gaseous CdS, name: cadmium monosulfide by ωB97M-V//ωB97X-D3(BJ) -> change in the cation's energy on relaxing from the neutral's geometry -0.07 eV, change in the anion's energy on relaxing from the neutral's geometry -0.05 eV
gaseous HNEtMe, name: ethylmethylamine by ωB97M-V//ωB97X-D3(BJ) -> change in the cation's energy on relaxing from the neutral's geometry -0.68 eV
gaseous SiCl(NH2)3, name: triaminochlorosilane by ωB97M-V//ωB97X-D3(BJ) -> change in the cation's energy on relaxing from the neutral's geometry -0.56 eV
gaseous BH2(tBu), name: (tert-butyl)borane by ωB97M-V//ωB97X-D3(BJ) -> change in the cation's energy on relaxing from the neutral's geometry (the cation is rearranged) -1.19 eV
gaseous AlCl2(NHMe), name: dichloro(methylamido)aluminium by ωB97M-V//ωB97X-D3(BJ) -> change in the cation's energy on relaxing from the neutral's geometry -0.49 eV